Calculated properties

Calculations on a P atom (bonded to 3 O and C) of intact adsorbed BuPO3H2 on monoclinic HfO2(-111) hydroxylated to 2.3 bridged and 2.3 terminal OH groups/nm² (coverage 0.76 per nm²) with r²SCAN ΔSCF on r²SCAN+rVV10 geometries (remark: its lab check passed, but had no case like this; at best metastable, as a reacted form is lower) yield a core-level P 2p3/2 binding energy (from the vacuum level of the adsorbate-free surface, calibrated to one measured line) of 138.53 eV.
Calculations on a P atom (in Cl2P; bonded to 2 Cl, and to 2 Si of the surface) of reacted PCl3 (split into Cl2P (on Ni and Si) and Cl (on Si)) on clean NiSi(010) surface (indexed in Pnma with b as the shortest axis) (coverage 0.89 per nm²) with PBEsol ΔSCF on r²SCAN+rVV10 geometries (remark: its lab check passed, but had no case like this; the thin slab distorts; the surface is metastable, as it has a lower form; other products may be lower) yield a core-level P 2p3/2 binding energy (from the Fermi level, calibrated to one measured line) of 131.16 eV.
Calculations on a P atom (bonded to 3 Cl) of gaseous phosphorus trichloride (PCl3) (isolated molecule) with r²SCAN ΔSCF on r²SCAN+rVV10 geometries yield a core-level P 2p3/2 binding energy (from the vacuum level, calibrated to one measured line) of 139.86 eV, a core-level P 2p3/2 binding-energy shift (relative to P bonded to 3 H in gaseous PH3) of 2.82 eV, an initial-state part of the P 2p3/2 shift (relative to P bonded to 3 H in gaseous PH3) of 3.50 eV and a final-state (screening) part of the P 2p3/2 shift (relative to P bonded to 3 H in gaseous PH3) of -0.68 eV.
With r²SCAN ΔSCF on r²SCAN+rVV10 geometries, we obtain for a surface P atom (bonded to H and 3 In; 0.4 Å below the adsorbate-free surface's top heavy atom) beside reacted HBr (split into Br (on In) and H (on P)) on bare InP(110) (coverage 0.68 per nm²) (remark: its lab check passed, but had no case like this; other products may be lower) a core-level P 2p3/2 binding energy (from the vacuum level of the adsorbate-free surface, calibrated to one measured line) of 134.20 eV, a core-level P 2p3/2 binding-energy shift (relative to the substrate's own line) of 0.88 eV, an initial-state part of the P 2p3/2 shift (relative to the substrate's own line) of 0.49 eV and a final-state (screening) part of the P 2p3/2 shift (relative to the substrate's own line) of 0.39 eV.